Simulation summary

bare Co(0001), surface Co atom (bonded to 9 Co, and to C of the adsorbate; 0.1 Å above the adsorbate-free surface's top heavy atom; one of 2 alike) beside the adsorbed product of the step OMe* → O* + CH3* (earlier: OMe is adsorbed alone), coverage 1.19 per nm² by r²SCAN+rVV10 (remark: the product may have lower forms) => shortest Co–Co bond length 2.41 Å, longest Co–Co bond length 2.50 Å, Co–C(ads) bond length 2.14 Å